[r2SCAN ΔSCF on r2SCAN+rVV10 geometries] Ru(0001), with a quarter layer of O in hcp hollows (2×2), C atom (bonded to O and Ru, and to 3 Ru of the surface; one of 2 alike) of intact adsorbed RuCpEt(CO)2, coverage 0.99 per nm² (remark: not checked against measurements; at best metastable, as a reacted form is lower): core-level C 1s binding-energy shift (relative to C bonded to O and Ru in gaseous RuCpEt(CO)2, after adding the adsorbate-free surface's work function) = -2.01 eV, initial-state part of the C 1s shift (relative to C bonded to O and Ru in gaseous RuCpEt(CO)2, after adding the adsorbate-free surface's work function) = 1.17 eV, final-state (screening) part of the C 1s shift (relative to C bonded to O and Ru in gaseous RuCpEt(CO)2, after adding the adsorbate-free surface's work function) = -3.18 eV
[HSE06 ΔSCF on r2SCAN+rVV10 geometries] hydroxylated monoclinic HfO2(001), with 7.6 bridging OH per nm², C atom (in C6H18N3Sn; bonded to 3 H and N; C-N 1.47 Å) of the adsorbed product of the step O-H* + Sn(NMe2)4 → O-Sn(NMe2)3* + HNMe2, coverage 0.95 per nm² (remark: not checked against measurements; the product may have lower forms): core-level C 1s binding-energy shift (relative to C bonded to 3 H and N in gaseous Sn(NMe2)4) = -0.42 eV
[r2SCAN ΔSCF on r2SCAN+rVV10 geometries] bare Si(100), with buckled dimers (p(2×2)), C atom (bonded to 3 H and Al; one of 2 alike) of intact adsorbed AlMe2(OiPr), coverage 0.85 per nm² (remark: not checked against measurements; at best metastable, as a reacted form is lower): core-level C 1s binding-energy shift (relative to C bonded to 3 H and Al in gaseous AlMe2(OiPr)) = -1.27 eV, initial-state part of the C 1s shift (relative to C bonded to 3 H and Al in gaseous AlMe2(OiPr)) = 0.30 eV, final-state (screening) part of the C 1s shift (relative to C bonded to 3 H and Al in gaseous AlMe2(OiPr)) = -1.57 eV
[HSE06 ΔSCF on r2SCAN+rVV10 geometries] hydroxylated monoclinic ZrO2(-111), with 4.5 bridging OH per nm², C atom (in C2H3O2; bonded to 3 H and C) of reacted acetic acid (split into C2H3O2 (on Zr) and H (on O)), coverage 0.75 per nm² (remark: not checked against measurements; other products may be lower): core-level C 1s binding-energy shift (relative to C bonded to 3 H and C in gaseous AcOH) = -1.47 eV